First-principles data

HSE06 gives WMoTeSe3 (P3m1) a theoretical least direct gap of 0.89 eV, a theoretical band gap with spin-orbit coupling of 0.59 eV and a theoretical least direct gap with spin-orbit coupling of 0.59 eV.

HSE06 gives Fe3OF5 (C2/m) a theoretical least direct gap of 2.20 eV.

HSE06 predicts that Cs2NaAlBi2 (Ibam) has a theoretical least direct gap of 1.25 eV, a theoretical band gap with spin-orbit coupling of 0.59 eV and a theoretical least direct gap with spin-orbit coupling of 0.68 eV.

HSE06 predicts that triclinic KNa(O₂)₃ (P1̄) has a theoretical least direct gap of 1.42 eV.

HSE06 gives orthorhombic cesium telluride Cs₂Te₃ (Cmc2₁) a theoretical least direct gap of 1.27 eV, a theoretical band gap with spin-orbit coupling of 1.10 eV and a theoretical least direct gap with spin-orbit coupling of 1.10 eV.

HSE06 gives KAlW2O8 (P-3m1) a theoretical least direct gap of 6.30 eV, a theoretical band gap with spin-orbit coupling of 6.27 eV and a theoretical least direct gap with spin-orbit coupling of 6.27 eV.

HSE06 predicts that monoclinic cesium rubidium plutonium oxide Cs₃Rb₂PuO₆ (C2/m) has a theoretical least direct gap of 3.47 eV.

HSE06 gives tetragonal mercury beryllium sulfide Hg₃BeS₄ (I4̄2m) a theoretical least direct gap of 1.38 eV, a theoretical band gap with spin-orbit coupling of 1.37 eV and a theoretical least direct gap with spin-orbit coupling of 1.37 eV.

HSE06 gives tetragonal sodium mercury oxide Na₂HgO₂ (I4/mmm) a theoretical least direct gap of 3.04 eV, a theoretical band gap with spin-orbit coupling of 2.88 eV and a theoretical least direct gap with spin-orbit coupling of 3.01 eV.

HSE06 predicts that monoclinic Sr(BrO₃)₂ (Cc) has a theoretical least direct gap of 6.07 eV and a theoretical band gap with spin-orbit coupling of 6.00 eV.

r2SCAN+U gives cubic nickel protactinium fluoride NiPaF₆ (Fm3̄m) a theoretical least direct gap of 1.74 eV and a theoretical band gap with spin-orbit coupling of 1.29 eV.

HSE06 predicts that triclinic HgGeS₃ (P1̄) has a theoretical least direct gap of 2.89 eV, a theoretical band gap with spin-orbit coupling of 2.85 eV and a theoretical least direct gap with spin-orbit coupling of 2.88 eV.

HSE06 predicts that tetragonal magnesium tantalum vanadium oxide MgTaVO₆ (P4₂nm) has a theoretical least direct gap of 2.28 eV, a theoretical band gap with spin-orbit coupling of 2.29 eV and a theoretical least direct gap with spin-orbit coupling of 2.29 eV.

HSE06 predicts that tetragonal rubidium silver oxide RbAgO (I4/mmm) has a theoretical least direct gap of 2.85 eV and a theoretical band gap with spin-orbit coupling of 2.85 eV.

HSE06 predicts that trigonal potassium bismuth manganese chloride KBiMnCl₆ (P3̄1c) has a theoretical least direct gap of 4.76 eV and a theoretical band gap with spin-orbit coupling of 3.75 eV.

HSE06 predicts that hexagonal Ba₃MgSb₂O₉ (P6₃/mmc) has a theoretical least direct gap of 4.82 eV, a theoretical band gap with spin-orbit coupling of 4.82 eV and a theoretical least direct gap with spin-orbit coupling of 4.82 eV.